## In2Ga2N3As in Pmm2, +1.5% isotropic strain within the (100) plane
PBEsol results
elastic strain energy: 4.247 meV atom⁻¹
⟨σ∥⟩ (tension positive): 2.818 GPa

## CsRbSnBr2Cl4 in I-4m2, shear strain of +4.5% between the [100] and [001] directions
PBE results
elastic strain energy: 1.191 meV atom⁻¹
tangential stress: 0.242 GPa

## TiSi in Cmmm, +3% isotropic strain within the (001) plane
LAK results
remark: doubtful
elastic strain energy: 16.88 meV atom⁻¹

## In3GaSe3S, 2D form, biaxially strained in plane by +1.5%
r2SCAN results
elastic strain energy: 3.576 meV atom⁻¹
avg. in-plane σ2D (tension > 0): 1.163 N/m

## ordered Ge0.9Si0.1 in I-4m2, shear strain of +1.5% between the [100] and [001] directions
PBE+D3(BJ) results
elastic strain energy: 0.984 meV atom⁻¹
tangential stress: 0.902 GPa

## Sr2ZnN2 in I4/mmm, -2% isotropic strain within the (100) plane
PET-OMAD-S+D3(BJ) (machine-learned potential) results
elastic strain energy: 6.822 meV atom⁻¹
⟨σ∥⟩ (tension positive): -3.172 GPa

## hcp Hf in P63/mmc, +1.5% biaxial strain in the (10-10) plane, other dimensions held
PET-OMAD-S (machine-learned potential) results
elastic strain energy: 6.597 meV atom⁻¹
⟨σ∥⟩ (tension positive): 3.183 GPa

## orthorhombic tridymite (SiO2) in C222_1, +2% isotropic strain within the (001) plane
PBEsol results
elastic strain energy: 1.586 meV atom⁻¹
⟨σ∥⟩ (tension positive): 1.145 GPa